InHF (space group F-43m, No. 216) was studied in SevenNet-0 (machine-learned potential), where its volume per atom equals 13.8 Å³ per atom. Within GGA-PBEsol, PdPtSn₂ (space group Pmn2₁, No. 31) (+3% shear strain between [010] and [100]) is found to have an average nearest-neighbor distance of 2.658 Å, a shortest Pd–X distance (X in the first shell) of 2.653 Å and a longest Pd–neighbour distance in the first coordination sphere of 3.159 Å. Within PBEsol+D3(BJ), wurtzite AlN (space group P63mc) (-2.4% biaxial strain in the (0001) plane) is found to have a strain energy per atom of 18.19 meV per atom and a direction-averaged in-plane stress σ_ip (positive for tension) of -12.17 GPa. Within PET-OMAD-S (machine-learned potential), W₄Ti (space group I4/m, No. 87) is found to have an enthalpy of formation of -0.07 eV atom⁻¹. As₃N₅ (space group Imm2, No. 44) (+2.4% biaxial strain in the (100) plane) was studied in SevenNet-0 (machine-learned potential), where its strain energy per atom equals 5.807 meV per atom and its direction-averaged in-plane stress σ_ip (positive for tension) equals 3.196 GPa. Within GGA-PBEsol, TiTa2Si6 (space group C222) is found to have an a-axis length of 4.728 Å, a cell length b of 8.219 Å, a c lattice constant of 6.553 Å, a density ρ of 7.541 g cm⁻³, an average nearest-neighbor distance of 2.554 Å and a shortest Ta–X distance (X in the first shell) of 2.603 Å. MnSiSb₂ (space group P3m1, No. 156) was studied in GGA-PBEsol, where its net magnetic moment μ equals 0.84 μB per atom. Within r2SCAN+rVV10, CuPt-type In₀.₅Ga₀.₅As is found to have a polycrystalline shear modulus in the Voigt-Reuss-Hill approximation of 35.50 GPa, a Young's modulus (Voigt–Reuss–Hill average) of 90.17 GPa, a structural energy difference relative to the Amm2 form of 14.11 meV per atom, a Poisson's ratio from the Hill-averaged bulk and shear moduli of 0.270 and an empirical-model Hv of 5.360 GPa.